At the PBEsol level, Ba4ThTi3O12 [R3m] shows an energy of formation of -3.2 eV per atom.
At the HSE06 level, KBaI3 [R3c] shows a calculated band gap of 5.1 eV.
At the HSE06 level, Na2BeSiO4 [I-4] shows an electronic permittivity of 2.48, a lowest optical vibration at Γ of 127 cm⁻¹, a highest vibration at Γ, with the longitudinal shift of 1052 cm⁻¹ and a polar coupling factor 1/ε∞ − 1/ε0 of 0.273.
According to PBE0, NaInGe2O6 pyroxene has a band gap by PBE0 of 5.10 eV.
At the PBEsol with the coupling to phonons level, Zr3TcH8 [Pm-3m] shows a Sommerfeld coefficient γ of 13.56 mJ/(mol K²).
At the r²SCAN level, K2Cd2SnAs [P4mm] shows a resistivity at 300 K of a square wire 8 nm wide in r2SCAN of 26.4 μΩ cm.
According to r²SCAN, PbSnI4 [P2/m] has a density-of-states mass of the electrons of 0.44 mₑ, an electron mass in the lightest direction of 0.28 mₑ, an electron mass in the heaviest direction of 1.37 mₑ, an electrons' distance to the next band at their edge of 0.73 eV, a density-of-states mass of the holes of 1.40 mₑ and a hole mass in the lightest direction of 0.72 mₑ.
According to r²SCAN+U, Ga2MoO6 [P321] has a bulk modulus of 205 GPa.